a bilayer of WSiGeN4 (N-Ge-N-W-N-Si-N from the bottom) on WSiGeN4 (N-Si-N-W-N-Ge-N from the bottom) in AbBcBbA AcCbCcA stacking (stacking written from the bottom layer up, anion sites capitalized) was studied in rev-vdW-DF2 (remark: not checked against measurements), where its energy above the AbBcBbA BaAcAaB stacking equals 71.11 meV per unit cell and its d_int (distance between the layers' facing atomic planes) equals 3.400 angstrom.